formula	symmetry	system	functional	remark	surface energy σ [J m⁻²]	observed
tungsten chromium silicide WCr2Si6	C222, #21	(001) facet, 6.4 Å film	LDA	doubtful: it includes the strain energy of another functional's geometry	2.3	-
Ag2NiSn	P4/nmm	(100) surface, 8.4 Å film	PBE	doubtful: it includes the strain energy of another functional's geometry	0.8	-
ordered NiGe0.5Si0.5(010) surface	Pmc2_1, #26	16.9 Å film	PBEsol	-	2.2	-
Mg6SiGe2(001) surface	Immm, #71	6.7 Å film	PET-OMAD-S (machine-learned potential)	-	0.9	-
stishovite (silicon dioxide)	P4_2/mnm, #136	(110) facet, 11.8 Å film	LDA	-	1.6	SiO2 (amorphous): mean surface energy 0.259 J/m² (296 K, heat of solution)
hafnium titanium nitride Hf2TiN3	C2/m, #12	(100) facet, 13.2 Å film	PET-OMAD-S (machine-learned potential)	-	1.6	-
B1 cesium chloride(001) surface	-	6.9 Å film	PBEsol+D3(BJ)	-	0.2	-
magnesium cadmium zinc oxide MgCdZn2O4	Amm2, #38	(010) facet, 12.0 Å film	r2SCAN	-	2.6	-
cubic strontium fluoride(311) surface	-	10.6 Å film	PBEsol	-	1.0	SrF2 (fluorite, Fm-3m): surface energy 0.42 J/m² (controlled cleavage)
vanadium tungsten nitride VWN2	Imm2, #44	(100) facet, 5.6 Å film	vdW-DF-C09	doubtful: it includes the strain energy of another functional's geometry	3.4	-
NaCl (table salt)	-	(001) facet, 11.2 Å film	SCAN	doubtful: it includes the strain energy of another functional's geometry	0.2	surface energy 0.3 J/m² ((001) face, extrapolated to 0 K, cleavage or contact angle)
zinc-blende InP	F-43m	(110) surface, 12.5 Å film	PBEsol	-	0.7	surface energy 0.86 J/m² ((110) face, fracture surface energy)
thortveitite-type Mg2As2O7	C2/m	(110) surface, 15.5 Å film	r2SCAN	doubtful: the cells may differ in a second way, such as a distortion that only some of them made, so their differences needn't come from the stated change	0.6	-
molybdenum germanide MoGe	P6/mmm, #191	(10-10) facet, 6.2 Å film	PBEsol	doubtful: it includes the strain energy of another functional's geometry	2.0	-
MnS2 (manganese disulfide)	Pa-3, #205	(001) facet, 11.0 Å film	PBE	-	0.7	-
wurtzite boron phosphide(10-10) surface	-	8.3 Å film	WC	doubtful: it includes the strain energy of another functional's geometry	1.7	-
Na6SbBi	P-6m2	(11-20) surface, 5.4 Å film	LDA	doubtful: it includes the strain energy of another functional's geometry	0.3	-
β-tin(IV) nitride(0001) surface	-	3.5 Å film	PBEsol+D3	doubtful: it includes the strain energy of another functional's geometry	1.0	-
NaCl-type tin(II) selenide(001) surface	-	15.0 Å film	WC	doubtful: it includes the strain energy of another functional's geometry	0.3	-
Hf2S	P63/mmc	(10-10) surface, 8.7 Å film	PBEsol	-	2.3	-
BiSb (bismuth antimonide)	R3m, #160	(11-20) facet, 11.1 Å film	PBE	doubtful: it includes the strain energy of another functional's geometry	0.4	-
CuGaTe2 (copper gallium telluride)	R-3m, #166	(11-20) facet, 4.0 Å film	r2SCAN	doubtful: it includes the strain energy of another functional's geometry	0.1	-
Na4TlCl4Br(11-20) surface	R-3m, #166	8.1 Å film	PBEsol	-	0.3	-
rock-salt sodium bromide(001) surface	Fm-3m, #225	9.1 Å film	PET-OMat-S (machine-learned potential)	-	0.1	surface energy 0.178 J/m² ((001) face, extrapolated to 0 K, cleavage or contact angle)